crystal & case & functional & remark & removal energy (at the easiest site found, with any ligands taken from the surface) [eV] \\
\hline
clean InP(110) slab & removal of one surface atom as In(g), in-plane supercell area: 1.47 nm2 & r²SCAN+rVV10 & not checked against measurements; an upper bound & 5.54 \\
initially bare amorphous InGaZnO4, after adsorbing 12.0 HBr per nm² & removal of one surface atom as InBr3(g), 1.16 nm² cell & RPBE//r²SCAN+rVV10 & not checked against measurements; a rebuilt layer, which a real surface needn't reach; an upper bound; one patch of a glass that a learned potential made & 1.11 \\
initially bare MgO(100), after adsorbing 2.8 HBr per nm² & removal of one surface atom as H2O(g), 1.41 nm² cell & HSE06//r²SCAN+rVV10 & not checked against measurements; a rebuilt layer, which a real surface needn't reach; an upper bound & 1.68 \\
(2×1) O/Mo(110) surface (1/2 ML O in 3-fold hollows) with an additional 10.7 adsorbed Cl per nm² & removal of one surface atom as MoOCl4(g), in-plane supercell area: 1.12 nm2 & rev-vdW-DF2//r²SCAN+rVV10 & not checked against measurements; a rebuilt layer, which a real surface needn't reach; an upper bound & 2.26 \\
rearranged form of amorphous Al2O3 with F, after adsorbing 7.2 HF per nm² & removal of one surface atom as H2O(g), 1.11 nm² cell & r²SCAN+rVV10 & not checked against measurements; a rebuilt layer, which a real surface needn't reach; an upper bound; one patch of a glass that a learned potential made & 1.19 \\
initially unpassivated, dimerized silicon (100) in the buckled p(2×2) structure, after adsorbing 3.4 bromine atoms per nm² & removal of one surface atom as SiBr(g), in-plane supercell area: 1.18 nm2 & RPBE//r²SCAN+rVV10 & not checked against measurements; an upper bound & 5.09 \\
initially clean bixbyite In2O3(111) with 5.1 O atoms per nm² each replaced by 2 F & removal of one surface atom as InF3(g), in-plane supercell area: 1.78 nm2 & rev-vdW-DF2//r²SCAN+rVV10 & not checked against measurements; a rebuilt layer, which a real surface needn't reach; an upper bound & 4.72 \\
Si0.5Ge0.5(100)-(2×1), with one H on each dimer atom, after adsorbing 3.3 O per nm² & removal of one surface atom as SiH(g), 1.23 nm² cell & rev-vdW-DF2//r²SCAN+rVV10 & not checked against measurements; a rebuilt layer, which a real surface needn't reach; an upper bound; one random arrangement of the alloy & 6.12 \\
initially bare Ir(111), after adsorbing 5.2 N per nm² & removal of one surface atom as Ir(g), 0.76 nm² cell & r²SCAN+rVV10 & not checked against measurements; an upper bound & 8.94 \\
Br-adsorbed Al(111) (θ = 4.8 Br/nm², initially adsorbate-free surface) & removal of one surface atom as AlBr3(g), in-plane supercell area: 0.83 nm2 & RPBE//r²SCAN+rVV10 & not checked against measurements; a rebuilt layer, which a real surface needn't reach; an upper bound & 0.34 \\
F adsorbed on clean AlN(10-10), coverage 6.5 nm⁻² & removal of one surface atom as AlF3(g), in-plane supercell area: 0.93 nm2 & r²SCAN+rVV10 & not checked against measurements; a rebuilt layer, which a real surface needn't reach; an upper bound & 7.57 \\
single-layer MoS2 after substitution of 5.7 S/nm² by Cl & removal of one surface atom as SCl2(g), in-plane supercell area: 1.40 nm2 & RPBE//r²SCAN+rVV10 & not checked against measurements; a rebuilt layer, which a real surface needn't reach; an upper bound & 5.40 \\